crystal  symmetry  theory  result
Rb4NaVWO4F8  Pmm2  r2SCAN+rVV10  formation energy -2.9 eV/atom
AcN2  C2/c  r2SCAN  density 8.76 g/cm³; energy above competing phases -71 meV/atom; cohesive energy 5.30 eV/atom; states at Fermi level 0.55 per eV per atom